r²SCAN+U and HSE06 run on double perovskite CaMnTi₂O₆ in P4₂mc, no. 105 finished: maximum longitudinal piezoelectric stress coefficient = 4.73 C/m2, piezoelectric coefficient d33 maximized over crystal orientation = 22.9 pC/N, largest shear piezoelectric strain coefficient = 21.0 pC/N, abs(dh) = 12.0 pC/N, maximum longitudinal g coefficient = 47.5 mV m/N, maximum thickness-mode electromechanical coupling coefficient k_t² = 18.4 %
r²SCAN and HSE06 run on Ag2MnSiS4 in I-42m finished: maximum longitudinal piezoelectric stress coefficient = 0.30 C/m2, piezoelectric coefficient d33 maximized over crystal orientation = 7.0 pC/N, largest shear piezoelectric strain coefficient = 12.6 pC/N, abs(dh) = 0.0 pC/N, maximum longitudinal g coefficient = 96.6 mV m/N, maximum thickness-mode electromechanical coupling coefficient k_t² = 1.3 %
DFT-r2SCAN run on chalcopyrite AgAlS2 in I-42d finished: maximum longitudinal piezoelectric stress coefficient = 0.32 C/m2, piezoelectric coefficient d33 maximized over crystal orientation = 6.3 pC/N, largest shear piezoelectric strain coefficient = 13.8 pC/N, abs(dh) = 0.0 pC/N, maximum longitudinal g coefficient = 88.8 mV m/N, maximum thickness-mode electromechanical coupling coefficient k_t² = 1.4 %
DFT-r2SCAN run on hexagonal GaP finished: maximum longitudinal piezoelectric stress coefficient = 0.21 C/m2, piezoelectric coefficient d33 maximized over crystal orientation = 1.1 pC/N, largest shear piezoelectric strain coefficient = 1.2 pC/N, abs(dh) = 0.5 pC/N, maximum longitudinal g coefficient = 11.1 mV m/N, maximum thickness-mode electromechanical coupling coefficient k_t² = 0.2 %